La₃As₂Se [Immm] by r2SCAN -> cell volume per atom 29.3 Å³/atom